DFT results

Br2 Ca6 Cl1 P3 (No. 157) by GGA-PBEsol => formation energy -1.61 eV/atom
Al4N2PAs (Pm) by revTPSS (remark: doubtful: it includes the strain energy of another functional's geometry) => formation energy -0.59 eV/atom